wolframite-type gallium tantalate (space group P2/c), +0.5% uniaxial strain parallel to [100] by PBEsol => energy relative to the unstrained structure 0.155 meV/atom, uniaxial normal stress (compression negative) 0.945 GPa
Li3LaP2 (space group P-3m1) by mBJ => calculated band-gap energy 1.19 eV
In<sub>3</sub>AlSb<sub>4</sub> (space group Pm) by r2SCAN => lowest zone-center optical phonon frequency (negative if imaginary) 32.92 cm^-1
Rb<sub>3</sub>K<sub>3</sub>OSe<sub>2</sub> (space group Fmm2) by WC => calculated band-gap energy 1.37 eV